Within r2SCAN, ScTaN2 (R3m) is found to have an intensity reflection coefficient at 450 nm of 46 %, an intensity reflection coefficient at 550 nm of 58 %, an intensity reflection coefficient at 633 nm of 54 % and an intensity reflection coefficient at 650 nm of 53 %. La2Ir2Al (C2/c) was studied in r2SCAN, where its average interband dielectric loss factor ε″ over the 800–2500 nm band equals 40. KEuI3 (Cmcm) was studied in r2SCAN+rVV10, where its on-site magnetic moment m_Eu equals 6.93 μB. CsKNbCl6 (P-31c) was studied in r2SCAN+rVV10, where its magnetic moment equals 0.11 μ_B/atom.